Simulation summary

At the RPBE-D3//r²SCAN+rVV10 level, HCl at the mono-H-terminated Si(111) surface, one H per topmost Si (coverage 0.87 per nm², intact) (remark: not checked against measurements) shows a binding energy to the surface (negative if bound) of -0.14 eV.
At the ωB97M-V//r²SCAN+rVV10 level, AlF3/hydroxylated α-Al2O3(0001), bridging OH density 15.3 nm⁻² (coverage 0.73 per nm², intact) (remark: not checked against measurements; counts from the monomer, though the vapour can be largely dimers) shows a binding energy to the surface (negative if bound) of -2.80 eV.
According to rev-vdW-DF2//r²SCAN+rVV10, CO adsorbed on hydroxylated α-quartz SiO2(0001) with 9.7 geminal OH groups per nm² (coverage 0.70 per nm², intact) (remark: the same calculation in r2SCAN+rVV10 missed its lab check) has a binding energy to the surface (negative if bound) of -0.13 eV.
According to rev-vdW-DF2, MoO2(acac)2 adsorbed on Mo(110) precovered with 24.0 B per nm² (1.75 nm² cell, acac: acetylacetonate) (remark: this method missed its lab check on clean surfaces; a ligand has nearly left the adsorbed molecule; the search may have missed a lower arrangement of the layer) has a ΔE_ads (negative for stable adsorption) of -2.97 eV.
At the RPA+rSE@PBEsol//r²SCAN+rVV10 level, SiMe3Cl adsorbed on fluorinated monoclinic HfO2(-111), with 18.3 F per nm² (coverage 0.76 per nm², intact) (remark: not checked against measurements; the surface is metastable, as it has a lower form; a bond of the surface opens) shows a binding energy to the surface (negative if bound) of -0.54 eV.
At the RPBE//rev-vdW-DF2 level, HCOOH on Ir(211) (remark: the same calculation in rev-vdW-DF2 missed its lab check) shows a ΔE_ads (negative for stable adsorption) of -0.47 eV and a formation energy relative to H2O(g), CH4(g) and H2(g) of 1.66 eV.
According to rev-vdW-DF2, Ru(EtCp)2 adsorbed on bare Cu(111) (coverage 0.67 per nm², intact) (remark: the same calculation in r2SCAN+rVV10 missed its lab check) has a binding energy to the surface (negative if bound) of -0.81 eV.